Simulation summary

## BH2 adsorbed on Mo(110) precovered with 2.3 acac per nm², 1.75 nm² cell, acac: acetylacetonate
optB88-vdW//rev-vdW-DF2 results
remark: the same calculation in rev-vdW-DF2 missed its lab check on clean surfaces; the layer rearranges into a higher form than its reference, and a lower one may exist; the layer has a lower arrangement that the search missed
formation energy (against BH3(g) and H2(g)): -2.02 eV

## Ru (Fm-3m), in compression along [100], other stresses relaxed
DFT-r2SCAN results
remark: run without spin, though a magnetic state lies lower at the highest stress; past the first instability in r2SCAN
lowest phonon frequency (over a small supercell's wavevectors without the translations, negative if imaginary, at 10% compressive strain): -2.48 THz
lowest phonon frequency (over a small supercell's wavevectors without the translations, negative if imaginary, at 12% compressive strain): -4.05 THz
lowest phonon frequency (over a small supercell's wavevectors without the translations, negative if imaginary, at 14% compressive strain): -5.50 THz

## ordered In0.5Ga0.5As, Ga primary knock-on atom (PKA), single 15.7 eV PKA trajectory in CuAu-ordered zinc blende, 144-atom cell, T = 0 K, struck atom bonded to 4 As, kick [-0.61 -1 0.69] at 12° from the nearest bond, line passing 0.5 Å from the As atom 2.4 Å ahead
r2SCAN molecular dynamics results
distance of the struck atom from its site (at 650.39 fs): 1.05 Å
distance of the struck atom from its site (at 980.39 fs): 0.57 Å

## amorphous gallium zinc oxide with an atomic Ga:Zn ratio of 2:1, O atom (bonded to 3 Ga and 1 Zn; 3.43 Å from the defect) at an O vacancy holding two H (charge +2; as one H on metal and a hydroxyl; the missing O was bonded to 2 Ga and 1 Zn; nearest metals Ga at 1.8 Å, Ga at 1.9 Å, Zn at 3.2 Å, Ga at 3.4 Å and Ga at 3.5 Å)
DFT-r2SCAN results
remark: not checked against measurements; a learned potential made the glass; without the cell's charged background, about 0.2 eV higher per unit of positive charge; with the core hole its sign may differ
initial-state O 1s binding-energy shift (relative to its element's mean in the defect-free film): 0.87 eV
initial-state O 1s binding-energy shift (relative to the same atom without the defect): 0.16 eV